compound & system & theory & remark & result \\
\hline
V_Ga near the SiO₂/(11̄00)-oriented GaN interface & 4.3 Å inside the GaN layer from interface no. 2, 4-fold N coordination & hybrid DFT (HSE06) & one site in one model; a metastable level; the defect moves or rebonds away from this site; this method missed its lab check & (+1/0) charge transition level above the VBM of GaN 0.90 eV; trap level (+1/0) below E_C of GaN 2.31 eV; Fermi level above the amorphous SiO₂ VBM at which charge states +1 and 0 have equal formation energy 2.17 eV; E_c − E(+1/0), amorphous SiO₂ 5.30 eV \\
near-interface Si dangling bond (3 × N back bonds) with SH added, Si₃N₄ on polar GaN faces & 5.1 Å from the N-face GaN (0001̄) interface (interface 2) into the amorphous Si₃N₄ & hybrid DFT (HSE06) & one site in one model; a metastable level; a lower structure may be missing; the defect moves or rebonds away from this site; the carrier is trapped on other atoms nearby; this method missed its lab check & (+1/0) charge transition level above the VBM of GaN 1.05 eV \\